Computed values

r²SCAN+rVV10 gives a parallel bilayer of Bi2SeTe2 in AbCaB CaBcA stacking (stacking sequence read from the bottom up, capital letters denote anions) (remark: not checked against measurements) an E_VBM − E_vac (top-side vacuum, k at 0.08 of Γ→K) of -5.382 eV, a contribution of layer 1 from the bottom to the valence band maximum of 50 %, a contribution of layer 2 from the bottom to the valence band maximum of 50 %, an EC(Γ) − E_vac,top of -4.544 eV, a layer 1 contribution to the CBM (layers counted from the bottom) of 50 % and a layer 2 contribution to the CBM (layers counted from the bottom) of 50 %.
r²SCAN+rVV10 gives XeF₂ on the GaN(0001) surface with 3/4 ML OH and 1/4 ML H₂O on the top Ga atoms (coverage 0.95 per nm², reacted: split into Xe (unbound) and 2 × F (on Ga), 2 Xe-F bonds opened) (remark: not checked against measurements; the slab has an unscreened polarization field; the surface is metastable, as it has a lower form; other products may be lower) an energy of reactive adsorption from the gas phase, negative for exothermic adsorption of -0.83 eV.
GGA-PBEsol predicts that the band of the rock of CH3 bonded to Si (mixed with the antisymmetric Si-C stretch of CH3 bonded to Si; the 2nd highest in wavenumber of 3 such; 2 modes per cell) at the reacting site before the step O-SiMe3* + ZrCl4 → O-ZrCl3* + SiMe3Cl (earlier: SiMe3(NMe2) binds at O-H and loses NMe2 as HNMe2) on α-cristobalite SiO2(101) with 4.9 single silanols per nm² (1.6 nm² cell) (remark: such values missed their lab check in r2SCAN+rVV10) has an intensity-weighted harmonic frequency ΣI_iω_i/ΣI_i of 740 cm-1.
rev-vdW-DF2//r²SCAN+rVV10 predicts that the ligand transfer F* + In(CH3)3 → CH3* + InF(CH3)2, which hands CH3 to a top Hf atom (originally bonded to 5 F and 3 O) on m-HfO₂(-111) fluorinated to 18.3 F per nm² (in-plane supercell area: 1.31 nm2) (remark: not checked against measurements; the starting site has a lower form; the surface is metastable, as it has a lower form) has an adsorption energy of the unreacted molecule (negative = exothermic) of -0.45 eV, a ΔE (separated reactants → separated products) of 0.99 eV, a reaction energy to the adsorbed products, referenced to the separated reactants, excluding desorption of -0.93 eV and a desorption energy of the gaseous reaction product of 1.91 eV.
RPBE//r²SCAN+rVV10 predicts that the reaction H(surface) + 1/2 Cl2(g) → Cl(surface) + 1/2 H2(g) on Ge(110) with top-site H termination (one H per top Ge atom) and 2.2 Cl per nm² substituted for H (in-plane supercell area: 1.36 nm2) (remark: r2SCAN+rVV10 missed its lab check on metals) has a mean ΔE_rxn from zero up to this coverage of -1.38 eV.
PBEsol on r²SCAN+rVV10 geometries gives a short-circuited TiN(111)/Hf₀.₅Zr₀.₅O₂(001)/TiN(111) capacitor with a polar Pca2_1 film and Ti-terminated electrodes (thickness 8 cation planes, ordered alloy, rock-salt TiN strained to the film's in-plane lattice, abrupt single-domain, P relative to the cubic fluorite reference, top interface reduced by 1/2 O per outermost cation, P oriented toward the top interface) (remark: not checked against measurements; the film became distorted at an interface) an out-of-plane internal field E_int in the film (positive if parallel to the polarization) of -2.8 MV/cm.
HSE06 ΔSCF predicts that an O atom (bonded to 2 Zn at 1.87 to 2.12 Å, 1 Ga at 1.90 Å and 1 In at 2.29 Å; 4.5 Å from the defect's centre; 1.4 Å into the amorphous InGaZnO4 from the interface) at an O vacancy (charge +2; 2.4 Å into the amorphous InGaZnO4 from the interface) in a stack of amorphous HfO₂ on an amorphous InGaZnO₄ substrate (remark: atoms' shifts narrowly missed their lab check; one small model of the interface; includes a wider rearrangement of the stack; atoms move off their sites) has a ΔBE(O 1s) vs. the interior mean of defect-free amorphous InGaZnO₄ of 0.19 eV.
r2SCAN meta-GGA gives an excess Mn atom in non-crystalline HfO₂ (averaged over cells with only the lowest-energy site of each counted) (remark: not checked against measurements; a learned potential made the glass; an electronic state is unsure; charge or spin leaves the guest in some cells) a (2+/+) double donor level above the valence band of 3.22 eV.
optB88-vdW//rev-vdW-DF2 predicts that the reaction Ru(CH2CHCHCH2)(PhEt)* → Ru(PhEt)* + CH2CHCHCH2* on Ru(0001) precovered with 7.5 NH per nm² (1.59 nm² cell, PhEt: ethylbenzene) (remark: the same calculation in rev-vdW-DF2 missed its lab check on clean surfaces' barriers; an adsorbate's ring lies on the surface, and has nearly left its metal; the layer has a lower arrangement that the search missed; the barrier may be far too high, as the path may not begin at the reactant's lowest pose; a lower path may have been missed; only an estimate, as no saddle converged) has a forward activation barrier from the adsorbed reactant of 1.69 eV.
PBEsol ΔSCF on r²SCAN+rVV10 geometries gives a C atom (in C5H5Ni; bonded to H, 2 C and Ni; one of 5 alike) of the adsorbed product of the step Si-H* + NiCp2 → Si-Ni(C5H5)* + CpH on H/Si(100)-(2×1) (1 ML, one H per dimer atom) (adsorbate coverage of 0.85 per nm²) (remark: its lab check passed, but had no case like this; the product may have lower forms; less sure, as electrons probably drifted into a level that the hole pulls down) an EB(C 1s) (adsorbate-free surface E_vac = 0, calibrated to one experimental line) of 289.24 eV.
HSE06 on r²SCAN+rVV10 geometries gives a 5-layer stack of H-MoTe2 in AbA BcB AbA BcB CaC stacking (stacking sequence read from the bottom up, capital letters denote anions) (remark: not checked against measurements) a mean electrostatic potential at the atomic positions in layer 2 referenced to that in layer 1 (bottom layer counted first) of -41.3 mV, a mean electrostatic potential at the atomic positions in layer 3 referenced to that in layer 2 (bottom layer counted first) of 49.2 mV, a mean electrostatic potential at the atomic positions in layer 4 referenced to that in layer 3 (bottom layer counted first) of -51.9 mV and a mean electrostatic potential at the atomic positions in layer 5 referenced to that in layer 4 (bottom layer counted first) of -59.7 mV.
PBEsol on HSE06 geometries gives a Si dangling bond (backed by three Si, a model of the Pb1 centre) with As in place of the Si (charge 0; 0.5 Å into the Si from the interface; nearest its centre are As at 0.0 Å, Si at 2.4 Å and Si at 2.4 Å) in a stack of SiO₂ film on the Si(001) substrate (remark: atoms' shifts narrowly missed their lab check; one small model of the interface) a defect-induced initial-state Si 2p binding-energy shift for one atom 2.4 Å from the defect center (lower-valued of 2 site types at that distance) of 0.21 eV, a defect-induced Si 2p XPS binding energy shift in the initial-state approximation, averaged over the 2 atoms forming the higher-valued of 2 sets located 2.4 Å from the center of the defect of 0.28 eV, a defect-induced O 1s BE shift in the initial-state approximation (one atom, 3.3 Å from the defect center) of 0.00 eV, a defect-induced O 1s BE shift in the initial-state approximation (one atom, 3.4 Å from the defect center) of 0.05 eV, a defect-induced initial-state O 1s binding-energy shift for one atom 3.5 Å from the defect center (lower-valued of 2 site types at that distance) of -0.02 eV and an initial-state O 1s core-level shift (CLS) in binding energy due to the defect for a single atom at 3.5 Å from its centre (higher in value of 2 inequivalent sites there) of 0.05 eV.